Simulation summary

With r2SCAN, we obtain for the barium copper arsenide BaCu2As2 (P4/mmm, #123) an average volume per atom of 21.0 A^3/atom.